Computed values

the Wannier-Mott model (on r²SCAN's masses and permittivity) gives BaCN2 in #58 a Wannier-Mott exciton binding energy of 0.745 eV and an a_exc (Wannier-Mott) of 3.1 angstrom. the Wannier-Mott model (on r²SCAN's masses and permittivity) gives CuHgAlBr6 in #5 a Wannier-Mott exciton binding energy of 0.409 eV and an a_exc (Wannier-Mott) of 4.8 angstrom. the Wannier-Mott model (on r²SCAN's masses and permittivity) gives B2S3 in P1 a Wannier-Mott exciton binding energy of 0.491 eV and an a_exc (Wannier-Mott) of 3.7 angstrom. the Wannier-Mott model (on r²SCAN's masses and permittivity) gives LuAgSe2 in #166 a Wannier-Mott exciton binding energy of 0.075 eV and an a_exc (Wannier-Mott) of 12.4 angstrom. the Wannier-Mott model (on r²SCAN's masses and permittivity) gives β-KTe in P63/mmc a Wannier-Mott exciton binding energy of 0.170 eV and an a_exc (Wannier-Mott) of 9.4 angstrom. the Wannier-Mott model (on r²SCAN's masses and permittivity) gives InGa2S3 in #8 a Wannier-Mott exciton binding energy of 0.065 eV and an a_exc (Wannier-Mott) of 19.7 angstrom. the Wannier-Mott model (on r²SCAN's masses and permittivity) gives KMgHF2 in P4/mmm a Wannier-Mott exciton binding energy of 1.312 eV and an a_exc (Wannier-Mott) of 2.4 angstrom. the Wannier-Mott model (on r²SCAN's masses and permittivity) predicts that HgZnAsO4 in P-1 has a Wannier-Mott exciton binding energy of 0.469 eV and an a_exc (Wannier-Mott) of 3.8 angstrom. the Wannier-Mott model (on r²SCAN's masses and permittivity) gives Ca2SnO4 in Pbam a Wannier-Mott exciton binding energy of 0.323 eV and an a_exc (Wannier-Mott) of 6.1 angstrom. the Wannier-Mott model (on r²SCAN's masses and permittivity) gives BaTaO2N in #26 a Wannier-Mott exciton binding energy of 0.153 eV and an a_exc (Wannier-Mott) of 7.8 angstrom. the Wannier-Mott model (on r²SCAN's masses and permittivity) predicts that Na2SnO2 in #15 has a Wannier-Mott exciton binding energy of 0.452 eV and an a_exc (Wannier-Mott) of 3.9 angstrom. the Wannier-Mott model (on r²SCAN's masses and permittivity) gives ScRhO3 in #161 a Wannier-Mott exciton binding energy of 0.325 eV and an a_exc (Wannier-Mott) of 2.6 angstrom. the Wannier-Mott model (on r²SCAN's masses and permittivity) predicts that CuGaBr2Cl2 in #5 has a Wannier-Mott exciton binding energy of 0.452 eV and an a_exc (Wannier-Mott) of 4.6 angstrom. the Wannier-Mott model (on r²SCAN's masses and permittivity) gives Ba3In2O6 in I4/mmm a Wannier-Mott exciton binding energy of 0.231 eV and an a_exc (Wannier-Mott) of 7.3 angstrom. the Wannier-Mott model (on r²SCAN's masses and permittivity) gives CdBrF in #166 a Wannier-Mott exciton binding energy of 0.302 eV and an a_exc (Wannier-Mott) of 7.0 angstrom. the Wannier-Mott model (on r²SCAN's masses and permittivity) gives KAg2TaS4 in #121 a Wannier-Mott exciton binding energy of 0.094 eV and an a_exc (Wannier-Mott) of 12.3 angstrom. the Wannier-Mott model (on r²SCAN's masses and permittivity) predicts that LaAlGeSe4 in Ama2 has a Wannier-Mott exciton binding energy of 0.095 eV and an a_exc (Wannier-Mott) of 10.4 angstrom. the Wannier-Mott model (on r²SCAN's masses and permittivity) predicts that Rb2Cu2GeS4 in #21 has a Wannier-Mott exciton binding energy of 0.118 eV and an a_exc (Wannier-Mott) of 11.0 angstrom. the Wannier-Mott model (on r²SCAN's masses and permittivity) gives Cd3SCl4 in #160 a Wannier-Mott exciton binding energy of 0.190 eV and an a_exc (Wannier-Mott) of 9.7 angstrom. the Wannier-Mott model (on r²SCAN's masses and permittivity) gives NaLi3Zn2I8 in P-4 a Wannier-Mott exciton binding energy of 0.446 eV and an a_exc (Wannier-Mott) of 4.8 angstrom. the Wannier-Mott model (on r²SCAN's masses and permittivity) predicts that PdBrCl in #14 has a Wannier-Mott exciton binding energy of 0.137 eV and an a_exc (Wannier-Mott) of 6.1 angstrom. the Wannier-Mott model (on r²SCAN's masses and permittivity) predicts that SrCd2Br3Cl3 in #157 has a Wannier-Mott exciton binding energy of 0.373 eV and an a_exc (Wannier-Mott) of 5.9 angstrom. the Wannier-Mott model (on r²SCAN's masses and permittivity) gives Li4HgP2 in #31 a Wannier-Mott exciton binding energy of 0.012 eV and an a_exc (Wannier-Mott) of 57.0 angstrom. the Wannier-Mott model (on r²SCAN's masses and permittivity) gives anatase (TiO2) a Wannier-Mott exciton binding energy of 0.157 eV and an a_exc (Wannier-Mott) of 7.6 angstrom.